Calculated properties

PdLaSiH (P4/nmm) was studied in r2SCAN meta-GGA, where its volume per atom equals 17.3 Å³ per atom.
Within HSE06+D3, CeOBr₂ (P6₃/mmc) is found to have a volume per atom of 22.3 Å³ per atom.